orthorhombic Ba$_{2}$CoO$_{3}$(O$_{2}$) (#63) | r²SCAN+U | largest atomic magnetic moment 0.98 Bohr magnetons | μ_0M_s 0.10 T | spin polarization ratio at the Fermi energy (absolute value) 100 % | FM stabilisation energy against the most favourable competing order 10 meV per magnetic atom
CsMn2AsS (Cmcm) | DFT-PBE | largest atomic magnetic moment 3.42 Bohr magnetons | μ_0M_s 0.00 T | FM stabilisation energy against the most favourable competing order -379 meV per magnetic atom
Nd2NiO6Ru (No. 14) | r²SCAN+U (remark: 4f moments left out) | largest atomic magnetic moment 1.66 Bohr magnetons | μ_0M_s 0.00 T | FM stabilisation energy against the most favourable competing order -19 meV per magnetic atom
NH4CoF3 (I4/mcm) | r²SCAN+rVV10 | largest atomic magnetic moment 2.56 Bohr magnetons | μ_0M_s 0.00 T | FM stabilisation energy against the most favourable competing order -61 meV per magnetic atom
LiMn4O5 (P2) | r²SCAN+U | largest atomic magnetic moment 3.95 Bohr magnetons | μ_0M_s 0.00 T | FM stabilisation energy against the most favourable competing order -71.1 meV per magnetic atom
EuO8Sb2Te (No. 5) | DFT-r2SCAN | largest atomic magnetic moment 6.58 Bohr magnetons | μ_0M_s 0.00 T | spin polarization ratio at the Fermi energy (absolute value) 0.0 % | FM stabilisation energy against the most favourable competing order -1 meV per magnetic atom
tetragonal Li$_{5}$Mn$_{2}$AgP$_{4}$ (#82) | DFT-r2SCAN | largest atomic magnetic moment 3.78 Bohr magnetons | μ_0M_s 0.48 T | spin polarization ratio at the Fermi energy (absolute value) 100 % | FM stabilisation energy against the most favourable competing order 80 meV per magnetic atom
S4Sc3U (No. 166) | r²SCAN+rVV10 (remark: the magnetic order is undecided) | largest atomic magnetic moment 2.24 Bohr magnetons | μ_0M_s 0.21 T | spin polarization ratio at the Fermi energy (absolute value) 24 % | FM stabilisation energy against the most favourable competing order 3 meV per magnetic atom
tetragonal LiNiF$_{4}$ (#113) | DFT-HSE06 | largest atomic magnetic moment 0.90 Bohr magnetons | μ_0M_s 0.19 T | FM stabilisation energy against the most favourable competing order 0.0 meV per magnetic atom
monoclinic NaRu(PO$_{4}$)$_{2}$ (#12) | DFT-r2SCAN | largest atomic magnetic moment 1.46 Bohr magnetons | μ_0M_s 0.00 T | FM stabilisation energy against the most favourable competing order -59 meV per magnetic atom
La2NiCrO6 (P21/c) | DFT-r2SCAN | largest atomic magnetic moment 1.74 Bohr magnetons | μ_0M_s 0.40 T | FM stabilisation energy against the most favourable competing order 5 meV per magnetic atom
MgMnTeO6 (P312) | r²SCAN+U | largest atomic magnetic moment 2.59 Bohr magnetons | μ_0M_s 0.00 T | FM stabilisation energy against the most favourable competing order -3 meV per magnetic atom
cubic BaSrNiMoO$_{6}$ (#216) | DFT-r2SCAN | largest atomic magnetic moment 1.66 Bohr magnetons | μ_0M_s 0.00 T | FM stabilisation energy against the most favourable competing order -31 meV per magnetic atom
tetragonal CrAlSi (#123) | DFT-r2SCAN | largest atomic magnetic moment 2.18 Bohr magnetons | μ_0M_s 0.00 T | spin polarization ratio at the Fermi energy (absolute value) 66 % | FM stabilisation energy against the most favourable competing order -16 meV per magnetic atom
VO (P63/mmc) | r²SCAN+U | largest atomic magnetic moment 2.14 Bohr magnetons | μ_0M_s 0.00 T | FM stabilisation energy against the most favourable competing order -405 meV per magnetic atom
monoclinic Fe$_{4}$SiP$_{3}$ (#6) | DFT-r2SCAN | largest atomic magnetic moment 1.42 Bohr magnetons | μ_0M_s 0.00 T | spin polarization ratio at the Fermi energy (absolute value) 0.0 % | FM stabilisation energy against the most favourable competing order -36 meV per magnetic atom